Simulation summary

We ran optB88-vdW on tetragonal NbSnPb2O6 [No. 123] (remark: doubtful: it includes the strain energy of another functional's geometry) and found that its energy of formation is -1.89 eV per atom.
When monoclinic W4Se3Te5 [No. 6] is calculated with r2SCAN+D3(BJ), the mean distance from the W site to its 8 nearest neighbours is 2.730 Å.
We ran r2SCAN on trigonal SnZrS4 [No. 164] (remark: doubtful: it includes the strain energy of another functional's geometry) and found that its energy of formation is -1.14 eV per atom.
We ran PBE on YIn2GaP4 [Pmm2] and found that its density is 5.067 g/cm³, its mean distance to the nearest neighbour is 2.689 Å, its lattice constant a is 3.893 Å, its lattice constant b is 5.602 Å, its lattice constant c is 7.696 Å and its mean distance from the P site to its 6 nearest neighbours is 2.760 Å.